Computed values

YAl3N4 in Cm, Br on N's site, an ordered alloy, on the 2a site with 4 Al neighbours at a mean 2.02 Å | r²SCAN (remark: this charge state isn't settled) | dNN(Br–Al) at q = 0 2.63 Å | off-center distance of the Br dopant, charge state 0 0.08 Å